Within r²SCAN+rVV10, Ba2CuO4 [I4/mmm] is found to have an elongation of the equilibrium crystal shape of 1, a degree of flatness of the equilibrium particle shape of 1.62, a Wulff area ratio A_{hkl}/A_total for the dominant form of 40 %, a weighted surface energy of the Wulff shape of 0.795 J/m², a formation energy of a 5 nm nanoparticle of -1.913 eV per atom and an equilibrium morphology sphericity of 0.88.
Within r²SCANh, Mg16PS15 [Fmm2] is found to have a volume of 22.8 Å3/atom.